Calculated properties

* monoclinic C4H12Cl2FeO4 (space group P21/c, No. 14): r2SCAN+rVV10 Fe RMS displacement per axis at 0 K 0.051 angstrom, H RMS displacement per axis at 0 K 0.141 angstrom, C RMS displacement per axis at 0 K 0.070 angstrom, O RMS displacement per axis at 0 K 0.073 angstrom, Cl RMS displacement per axis at 0 K 0.064 angstrom
* monoclinic Cd2AsCl2 (space group P21/c, No. 14): HSE06 optical permittivity ε_opt 5.07, refractive index n 2.25, double refraction 0.017, reflectivity below the band gap 0.148, electronic polarisability 17.5 Å³ per formula unit
* monoclinic Ca2GaGeN (space group P21/m, No. 11), conduction electrons: r2SCAN + SOC (remark: The undoped crystal's own electrons and holes change the coefficient by 10 μV/K or more up to 10¹⁹ per cm³ at 300 K, up to 10²⁰ at 600 K and up to 10²⁰ at 900 K, and the second set's often at heavier doping and lower temperature too. Those values, of which some even have their sign reversed, hang on the gap, and on giving electrons and holes the same relaxation time. r2SCAN usually makes a gap too narrow. HSE06 gives these bands a gap of 0.42 eV) Seebeck coefficient (1e+18 cm⁻³ doping, 900 K) 87 μV/K, Seebeck coefficient (1e+19 cm⁻³ doping, 900 K) 75 μV/K, Seebeck coefficient (1e+20 cm⁻³ doping, 900 K) -58 μV/K, Seebeck coefficient (1e+21 cm⁻³ doping, 900 K) -115 μV/K
* NdFeO3 (space group Pnma): r2SCAN+U Nd-projected mean phonon frequency 135 cm⁻¹, Fe-projected mean phonon frequency 258 cm⁻¹, O-projected mean phonon frequency 401 cm⁻¹
* orthorhombic RbGd2CuS4 (space group Cmcm, No. 63): r²SCAN averaged Rb self-IFC 41 N/m, averaged Gd self-IFC 127 N/m, averaged Cu self-IFC 61 N/m, averaged S self-IFC 107 N/m
* monoclinic Ba2ZnSbN (space group P21/m, No. 11): r2SCAN+rVV10 Ba RMS displacement per axis at 298 K 0.103 angstrom, Zn RMS displacement per axis at 298 K 0.103 angstrom, Sb RMS displacement per axis at 298 K 0.100 angstrom, N RMS displacement per axis at 298 K 0.117 angstrom
* rhombohedral Ba3SmInS6 (space group R-3c, No. 167): r2SCAN and r2SCAN+rVV10 optical permittivity ε_opt 5.45, ionic permittivity 9.39, refractive index n 2.33, double refraction 0.138, reflectivity below the band gap 0.160, electronic polarisability 42.0 Å³ per formula unit
* rhombohedral CdPdF6 (space group R-3, No. 148): r²SCAN phonon cut-off frequency ν_max 653 cm⁻¹, highest Γ-point LO phonon wavenumber 649 cm⁻¹, phonon band centre 287 cm⁻¹, Debye temperature Θ_D based on the mean phonon frequency ⟨ω⟩ 551 K, largest phonon band gap 204 cm⁻¹, zero-point energy 53.4 meV atom⁻¹
* hexagonal MoBr3 (space group P63/mcm, No. 193), evaluated at temperature T = 300 K: r2SCAN+U+rVV10 phonon frequency at which cumulative κ_lat reaches 50% of the total 48 cm⁻¹, phonon frequency at which cumulative κ_lat reaches 90% of the total 217 cm⁻¹
* orthorhombic ordered Hg0.25Zn0.75Te (space group Pmn21, No. 31): r²SCAN powder SHG coefficient 49.7 pm/V, largest nonlinear optical coefficient d with fundamental and second harmonic polarised in the same direction 103 pm/V, Miller's delta 0.116 pm/V
* perovskite LuCrO3: r2SCAN+U and HSE06 optical permittivity ε_opt 4.61, ionic permittivity 11.0, refractive index n 2.15, double refraction 0.040, reflectivity below the band gap 0.133, electronic polarisability 6.94 Å³ per formula unit
* monoclinic KNdPdO3 (space group C2/m, No. 12), evaluated at temperature T = 300 K: r²SCAN lattice thermal conductivity κ_L 4.2 W m⁻¹ K⁻¹, κ_lat without phonon-isotope scattering 4.3 W m⁻¹ K⁻¹, lattice thermal conductivity including grain-boundary scattering (100 nm grains) 2.8 W m⁻¹ K⁻¹, lattice thermal diffusivity 1.9 mm²/s, constant-volume heat capacity 2.25 MJ/(m³ K), heat-capacity-weighted mean anharmonic linewidth relative to frequency (%) 3.9
* Gd3Ga5O12 (space group Ia-3d): r²SCAN average linear TEC at T = 100 K 2.9 ×10⁻⁶ K⁻¹, average linear TEC at T = 200 K 5.6 ×10⁻⁶ K⁻¹, average linear TEC at room temperature 7.1 ×10⁻⁶ K⁻¹, average linear TEC at T = 400 K 7.8 ×10⁻⁶ K⁻¹, average linear TEC at T = 500 K 8.2 ×10⁻⁶ K⁻¹, average linear TEC at T = 700 K 8.6 ×10⁻⁶ K⁻¹ [measured: linear thermal expansion coefficient = 9.5 10⁻⁶/K]
* Bi2PdO4 (space group P4/ncc): r²SCAN total (electronic + ionic) dielectric constant 18.5
* monoclinic LiSrBO3 (space group P21/c, No. 14), evaluated at temperature T = 300 K: r²SCAN lattice thermal conductivity κ_L 3.3 W m⁻¹ K⁻¹, κ_lat without phonon-isotope scattering 3.3 W m⁻¹ K⁻¹, lattice thermal conductivity including grain-boundary scattering (100 nm grains) 2.5 W m⁻¹ K⁻¹, lattice thermal diffusivity 1.4 mm²/s, constant-volume heat capacity 2.41 MJ/(m³ K), heat-capacity-weighted mean anharmonic linewidth relative to frequency (%) 3.1
* CuIn4SnS8 (space group R3m): r²SCAN S c-axis RMS displacement at 298 K 0.105 angstrom, r.m.s. amplitude of thermal vibration of S transverse to the c-axis at T = 298 K 0.100 angstrom